| formula | case | functional | remark | result |
|---|---|---|---|---|
| isolated slab with 6 metal-atom layers built from bulk P21/c ZrO2 in the (010) orientation | with 1 adsorbed NH3 per face in a 27 Å² surface unit cell | r2SCAN+rVV10 | not checked against measurements | mean cation Bader charge in cation layer 1 (counted from the surface, mean of both faces) 2.62 e; mean cation Bader charge in cation layer 2 (counted from the surface, mean of both faces) 2.67 e; mean cation Bader charge in cation layer 3 (counted from the surface, mean of both faces) 2.67 e |
| polar o-phase (Pca21) HfO2 (011) film with 8 layers of metal ions and vacuum on both sides | polar along c, each face carrying 3 NH3 per 37 Å² surface cell | r2SCAN+rVV10 | not checked against measurements | mean cation Bader charge in cation layer 1 (counted from the polarization's positive face) 2.60 e; mean cation Bader charge in cation layer 2 (counted from the polarization's positive face) 2.65 e; mean cation Bader charge in cation layer 3 (counted from the polarization's positive face) 2.65 e; mean cation Bader charge in cation layer 4 (counted from the polarization's positive face) 2.66 e; mean cation Bader charge in cation layer 5 (counted from the polarization's positive face) 2.66 e; mean cation Bader charge in cation layer 6 (counted from the polarization's positive face) 2.66 e |
| a free-standing (101) film of 4 cation layers cut from polar orthorhombic (Pca21) Hf0.5Zr0.5O2 | polar axis c, Hf and Zr in alternate planes, with 3 H2O taken up on each face and 1 × (H⁺ taken off on the positive face and H⁺ added on the negative face) per 37 Å² cell | r2SCAN+rVV10 | not checked against measurements | mean cation Bader charge in cation layer 1 (counted from the polarization's positive face) 2.67 e; mean cation Bader charge in cation layer 2 (counted from the polarization's positive face) 2.68 e; mean cation Bader charge in cation layer 3 (counted from the polarization's positive face) 2.68 e; mean cation Bader charge in cation layer 4 (counted from the polarization's positive face) 2.67 e |